Within r2SCAN, BeB31ON31 in R3m is found to have a formation enthalpy of -1.3 eV/atom.
Within r2SCAN, Ac2Pd6Si in R-3m is found to have a density ρ of 10.51 g/cc, an energy above the convex hull of competing phases of -20 meV atom⁻¹, a cohesive energy of 4.90 eV/atom and a density of states at the Fermi energy of 0.45 per eV per atom.
Within r2SCAN, LiZr2N3 in P-3m1 is found to have a density ρ of 5.39 g/cc, an energy above the convex hull of competing phases of 47 meV atom⁻¹ and a cohesive energy of 6.20 eV/atom.
Within r2SCAN, Os2Al2Si in P4/nmm is found to have a density ρ of 11.45 g/cc, an energy above the convex hull of competing phases of 29 meV atom⁻¹, a cohesive energy of 6.18 eV/atom and a density of states at the Fermi energy of 0.04 per eV per atom.
Within r2SCAN, La15TcO15Se4S8F in Pm is found to have a compression modulus of 80 GPa.
The (100) surface of In3AsSe3 in Pmn21 was studied in r²SCAN+rVV10, where its surface energy per unit area equals 0.6 J m⁻².
Within HSE06, CdZn3Te4 in I-42m is found to have a calculated min. direct gap of 1.99 eV and a calculated band-gap energy (incl. SOC) of 1.69 eV.
NiV11O18 in P1 was studied in r2SCAN (remark: the magnetic order is undecided), where its total magnetic moment per atom equals 0.6 μB per atom.